DFT results

Crystal & System & Functional & Remark & a_iso(¹¹⁹Sn) [MHz] & Anisotropic ¹¹⁹Sn hyperfine coupling constant b (A∥ = a + 2b) [MHz] \\
\hline
cassiterite (SnO2) & In–N defect pair (InSn–NO), charge +3, spin 1/2, about C1 symmetry, nucleus: Sn with 6 O at 2.01 to 2.16 Å, 3.18 Å from the atom with the most spin & r²SCAN on HSE06 geometries & the isotropic part lacks core polarization & 38.5 & -1.54 \\